DFT results

* LaScZn2 (space group P4/mmm): DFT (r2SCAN) mean atomic volume 22.1 Å^3/atom
* Tl3Ag2SbTe4 (space group C2/m): r2SCAN+rVV10 mean atomic volume 30.6 Å^3/atom
* Cs2AgCuI4 (space group P-4m2): r2SCAN+rVV10 mean atomic volume 37.9 Å^3/atom
* RbTaOCl4 (space group P4): DFT-PBEsol mean atomic volume 26.5 Å^3/atom